Crystal, Case, Theory, Remark, "Solute binding energy relative to a substitutional site in bulk Ir, negative if bound [eV]"
Cu at the Σ3 (112)[1-10] symmetric tilt grain boundary in fcc Ir, "substituting for Ir 1.4 Å from the boundary plane, one solute atom per 0.72 nm²", r²SCAN, this method missed its lab check, -0.10